DFT results

compound	symmetry	system	theory	remark	result
diamond cubic silicon	-	As-Cl pair (As_Si–Cl_i), most favourable atomic arrangement for each defect charge	r²SCAN	-	lowest eigenvalue of the elastic dipole tensor in charge state 0 (positive for lattice expansion) 4.0 eV; intermediate principal elastic dipole component, charge 0 (sign convention: positive = expansive) 5.6 eV; largest principal value of the elastic dipole tensor in charge state 0 (positive for lattice expansion) 29.7 eV
dissociative attachment process e + Al(SiH3)Cl → Cl⁻ + Al(SiH3) in the gas phase	-	-	B2GP-PLYP-D3(BJ)//ωB97X-D3(BJ)	not checked against measurements	0 K thermochemical threshold energy 0.29 eV
Al2O3 on InGaZn4O7 (both amorphous)	-	O atom (bonded to 3 Al at 1.77 to 1.94 Å; 4.7 Å from the defect's centre; 3.6 Å into the amorphous Al2O3 from the interface) at an O vacancy with added 2 H (charge +4; 0.1 Å into the amorphous InGaZn4O7 from the interface) in a stack	PBEsol ΔSCF on HSE06 geometries	atoms' shifts narrowly missed their lab check; one small model of the interface; includes a wider rearrangement of the stack; the passivant doesn't stay bonded at the defect	ΔBE (O 1s, same atom, with defect minus without) 1.65 eV; O 1s ΔBE, initial-state part (with defect minus without, same atom) 1.77 eV; core-hole screening contribution to the O 1s shift with respect to the same atom in the absence of the defect -0.12 eV
amorphous In-Ga-Zn-O (In:Ga:Zn = 10:1:1)	-	In atom (neighbours O at 2.04, 2.06, 2.07, 2.21 and 2.23 Å; nearest metal In at 3.08 Å; 4.57 Å from the defect) at an O vacancy (charge +1; the missing O was bonded to 3 In; nearest metals In at 1.7 Å, In at 2.2 Å, In at 2.3 Å, In at 3.2 Å and In at 3.6 Å)	HSE06 on r²SCAN geometries	a learned potential made the glass; this form is never the stable one in HSE06	s-like net spin within the atom's PAW radius 0.002 electrons; l = 1 projected spin population in the atom's PAW augmentation sphere 0.002 electrons; d-orbital spin population in the atom's PAW sphere 0.001 electrons
H-atom loss on electron ionization of gaseous HCNH (products: HNC⁺ + H + 2 e⁻)	-	parent molecule: iminomethyl radical	CCSD(T)//ωB97X-D3(BJ)	not checked against measurements	0 K thermochemical threshold energy 13.36 eV
individual Mo adatom on Ru(0001) at +3% (tensile) in-plane biaxial strain	-	-	RPBE	not checked against measurements	lowest hopping diffusion barrier 0.510 eV
clean (111) surface of copper	-	reaction [C4H9S]* + HfCp(NMe2)3 → NMe2* + [C4H9S]Hf(C5H5)(NMe2)2 (HfCp(NMe2)3 = (cyclopentadienyl)tris(dimethylamido)hafnium) at a full inhibitor layer of butanethiol (bound by BuSH → C4H9S* + ½ H2; 6.1 per nm²), surface cell area 1.48 nm², p = 10 Pa	transition-state theory on r²SCAN+rVV10	not checked against measurements; a structure isn't fully relaxed; a surface atom is drawn up, over an unknown barrier; an inhibitor lifts off the surface, over an unknown barrier; from a constrained structure, not a true saddle; with estimated vibrations	log10 of the forward prefactor in s⁻¹ at 250 °C, with the adsorbed state as the initial state 12.7; log10 of the surface reaction rate constant relative to the adsorbed state, k in s⁻¹, T = 250 °C -22.5
non-crystalline InGaZnO4	-	In atom (neighbours O at 2.10, 2.14, 2.20, 2.28, 2.29 and 2.32 Å; nearest metal Zn at 3.01 Å; 3.93 Å from the defect) at an O vacancy (charge +1; the missing O was bonded to 1 In, 1 Ga and 2 Zn; nearest metals Ga at 1.9 Å, Zn at 2.3 Å, In at 2.4 Å, Zn at 2.4 Å and In at 3.6 Å)	LAK on r²SCAN geometries	not checked against measurements; a learned potential made the glass; it may ionize in a larger cell; the isotropic part lacks core polarization; this form is never the stable one in HSE06	A_iso(¹¹⁵In) 64.8 MHz; ¹¹⁵In HFCC (smallest-magnitude principal component) 62.7 MHz; ¹¹⁵In A-tensor principal value (middle by absolute value) 63.1 MHz; principal value of A(¹¹⁵In) with the largest magnitude 68.4 MHz
gas-phase reaction Al(dmap)I2 → AlI2 + dmap	-	dmap: 1-dimethylamino-2-propoxide	PBE0-D3(BJ)	not checked against measurements	enthalpy change for the reaction at 298 K 545.7 kJ/mol; entropy change on reaction at a temperature of 298 K and a pressure of 1 bar 221 J/(mol K)
bare AlN(10-10)	-	band of the skeletal bend at Al bonded to four N (mixed with the rock of CH3 bonded to Al and Si; symmetric Si-C stretch of CH3 bonded to Si; the higher in wavenumber of 2 such; one mode per cell) at the reacting site after the step SiMe3(NMe2) → SiMe3* + NMe2*, cell area 0.9 nm²	rev-vdW-DF2	the product may have lower forms; less sure, as it couples to atoms that were held	harmonic vibrational frequency 663 cm^-1
TiN(111), with a full layer of O in the places of the next N, and H on one O in three	-	surface Ti atom (bonded to 3 O, and to 2 O of the adsorbate; 0.8 Å above the adsorbate-free surface's top heavy atom) beside intact adsorbed O2, coverage 1.08 per nm²	PBEsol ΔSCF on r²SCAN+rVV10 geometries	its lab check passed, but had no case like this; an idealized termination; at best metastable, as a reacted form is lower; a bond of the surface opens	Ti 2p3/2 binding energy shift relative to the substrate peak 1.10 eV
amorphous In-Ga-Zn-O (In:Ga:Zn = 5:1:3)	-	O atom (bonded to 1 In, 1 Ga and 2 Zn; 3.18 Å from the defect) at an O vacancy holding one H (charge +1; as H on metal; the missing O was bonded to 3 In and 1 Ga; nearest metals Ga at 1.8 Å, In at 2.2 Å, In at 2.3 Å, In at 2.3 Å and In at 3.4 Å)	r²SCAN	not checked against measurements; a learned potential made the glass; without the cell's charged background, about 0.2 eV higher per unit of positive charge; with the core hole its sign may differ	initial-state chemical shift of the O 1s binding energy from its mean in the defect-free film 0.46 eV; defect-induced initial-state shift in the O 1s binding energy of the same atom 0.08 eV
cubic diamond (carbon)	-	Mg-O pair (Mg_C–O_C), charge -1, Cs symmetry, atom: the defect's O, with 2 C and 1 Mg as neighbours	PBEsol at r²SCAN's lattice	-	largest wavenumber from the one-atom partial Hessian (rest of the lattice frozen) 861 cm^-1
clean (110) surface of tungsten	-	reaction Hf(MeCp)2Me(OMe) → C14H19HfO* + H* (by C-H scission; Hf(MeCp)2Me(OMe) = methoxo(methyl)bis(methylcyclopentadienyl)hafnium) at a full inhibitor layer of acetylacetone (enol) (bound by Hacac → C5H7O2* + ½ H2; 2.7 per nm²), surface cell area 1.48 nm², p = 10 Pa	transition-state theory on rev-vdW-DF2//r²SCAN+rVV10	not checked against measurements; an unconfirmed saddle; assumes that the H is carried off; with estimated vibrations	base-10 logarithm of the per-site net rate in s⁻¹ at 150 °C, assuming no competing reactions -16.0; base-10 logarithm of the per-site net rate in s⁻¹ at 250 °C, assuming no competing reactions -13.8; base-10 logarithm of the per-site net rate in s⁻¹ at 350 °C, assuming no competing reactions -12.2
amorphous In-Ga-Zn oxide (In:Ga:Zn = 1:3:2)	-	O atom (bonded to 1 In and 2 Ga at 1.84 to 2.12 Å), defect-free, quenched sample 3	r²SCAN with semicore states	such values missed their lab check; a learned potential made the glass	¹⁷O C_Q 5.68 MHz
antipolar orthorhombic (Pbca) HfO2 with Al on 6.25% of the cation sites and compensating vacancies on 1.56% of the O sites	-	clamped to the polar phase's (001) plane at -1% biaxial strain, in its own lowest orientation, one quasi-random Hf30Al2O63 cell	LDA	not checked against measurements	shortest axis of the pseudocubic unit cell 4.909 angstrom; middle pseudocubic lattice parameter 5.002 angstrom; longest pseudocubic lattice constant 5.115 angstrom
single gas-phase pair of neutral Cd and Re atoms	-	ΔE = E_pair − ΣE_atom, lowest electronic state identified	scalar-relativistic LDA	not checked against measurements	interaction energy ΔE_int at 0.9 Å 426.8 eV; interaction energy ΔE_int at 1 Å 264.1 eV
freestanding Hf0.5Zr0.5O2 membrane with (011) faces and 4 cation layers, derived from the polar oIII polymorph (Pca2_1)	-	polarized along c, alternating planes of hafnium and zirconium, F⁻ attached to the positive face and fluorine substituted for oxygen on the negative face, 1 of each per 37 Å²	r²SCAN+rVV10	not checked against measurements	mean bond length of F bound to 1 cation (at the polarization's positive face) 1.90 Å; mean Bader charge of F bound to 1 cation (at the polarization's positive face) -0.69 e; average metal–oxygen bond distance for O bonded to 2 cations at the positively poled surface 1.98 angstrom; avg. Bader charge of O (CN = 2, +P surface) -1.24 e; average metal–oxygen bond distance for O bonded to 3 cations at the positively poled surface 2.09 angstrom; avg. Bader charge of O (CN = 3, +P surface) -1.29 e
gaseous SiF2ClI⁻	-	doublet, anion of: chlorodifluoroiodosilane	ωB97X-D3(BJ)	-	net atomic charge of silicon in the Hirshfeld scheme 0.23 e; q_Hirshfeld per F atom -0.24 e; net atomic charge of chlorine in the Hirshfeld scheme -0.32 e; net atomic charge of iodine in the Hirshfeld scheme -0.42 e; Hirshfeld N_α − N_β for the Si atom 0.49; spin population (Hirshfeld) of each fluorine atom 0.02
tetragonal (P42/nmc) ZrO2 with Ga on 6.25% of the cation sites and compensating vacancies on 1.56% of the O sites	-	clamped to the polar phase's (111) plane at +2% biaxial strain, in its own lowest orientation, one quasi-random Zr30Ga2O63 cell	HSE06 on r²SCAN+rVV10 geometries	not checked against measurements; the tetragonal cell is distorted, and is tetragonal only on average	calculated bandgap energy (counting any defect levels) 5.46 eV
P21/c ZrO2 with 3.12% of the cations replaced by Ca and 3.12% by Mo	-	no applied stress, one SQS realization with cell contents Zr30CaMoO64	r²SCAN+rVV10	not checked against measurements	energy difference from the polar Pca2_1 phase, E − E(Pca2_1) -28.8 meV per formula unit
tetragonal tantalum arsenide	I41md, #109	freestanding 0.52 nm thick membrane with (100) surface orientation, made, 3-layer slab at 300 K, current in the [010] direction	r²SCAN	not checked against measurements	ballistic conductance per unit width 2.64 G₀/nm; ballistic conductance per unit area 0.396 ×10¹⁵ S/m²; bulk-normalized ballistic conductance per area 9.70; conductivity ratio σ/σ_bulk assuming equal, constant relaxation times 4.69
CuAu-ordered Ga0.5Al0.5As	P-4m2, #115	Hf dopant on a Ga site (Hf_Ga), ordered alloy, chemical potentials referenced to the elemental phases	r²SCAN with HSE06 band edges	not checked against measurements	formation energy for E_F in the middle of the band gap 0.54 eV; lowest-formation-energy charge state at midgap 1 e
cubic Li2RhGa	F-43m, #216	-	PBEsol + Boltzmann transport with electron-phonon scattering	the same calculation in r2SCAN missed its lab check	phonon-limited electrical resistivity at 295 K 7.75 uOhm cm; phonon-limited electron mean free path at 295 K, calculated as ρλ divided by the phonon-limited resistivity 12.2 nm
the gas-phase dissociative ionization e⁻ + TeOF3 → TeF3⁺ + O + 2 e⁻	-	-	ωB97M-V//ωB97X-D3(BJ)	not checked against measurements	0 K thermochemical threshold energy 11.41 eV
BH3* → BH2* + H* on Mo(321)	-	-	optB88-vdW//rev-vdW-DF2	not checked against measurements	ΔE_rxn (species adsorbed separately) -0.65 eV
reaction Mo((CH3)3CN)2(N(CH3)2)* → Mo((CH3)3CN)2* + N(CH3)2* on Si-terminated tetragonal MoSi2(112)	-	-	optB88-vdW//rev-vdW-DF2	this method puts whole depositions too far uphill	ΔE_rxn (species adsorbed separately) -0.62 eV
OH/α-cristobalite SiO2(101) with 4.9 Si–CH3 nm⁻²	-	molecularly adsorbed at 0.61 per nm²	r²SCAN+rVV10	at best metastable, as a reacted form is lower in r2SCAN+rVV10	net Bader charge of the adsorbate -0.03 e; change in vacuum level on adsorption 0.20 eV; modulus of the adsorbate's Hirshfeld-projected spin magnetic moment 0.96 μB
SiH2I2 adsorbate on Ru/Si-terminated RuSi(110) in the CsCl structure	-	-	RPBE//rev-vdW-DF2	the same calculation in rev-vdW-DF2 missed its lab check	ΔE_ads (negative for stable adsorption) -0.80 eV; formation energy relative to HI(g), SiH4(g) and H2(g) -2.02 eV
a free-standing (110) film of 2 cation layers cut from tetragonal (P42/nmc) ZrO2	-	indexed on a 3.6 × 3.6 × 5.2 Å cell, with 2 × (O replaced by 2 F) on each face per 26 Å² cell	r²SCAN+rVV10	not checked against measurements; the film left that phase as it relaxed, and what it became depends on the search	effective CN in cation plane 1, numbered from the surface inward and averaged over both faces 6.9
Cl-loss channel forming AsF2⁻ in DEA to gaseous AsF2Cl	-	-	CCSD(T)//ωB97X-D3(BJ)	not checked against measurements	0 K thermochemical threshold energy 2.32 eV
the aqueous cleavage of the Si-N bond of Si(OH)-NH at a corner of the cage Si4(NH)6, whose other corners bear H (a cluster model of silicon nitride) by water (helped by H3PO4)	-	3 further explicit waters, etchant at 1 mol/L, an alternative to the lowest path found, associative path	r²SCAN-D4/SMD//B3LYP-D4	this method missed its lab check; ωB97M-V's Si-N barriers are far below those from measured etch rates	Δ‡G at 25 °C (greatest increase from the reactants or any preceding local minimum) 35.6 kJ/mol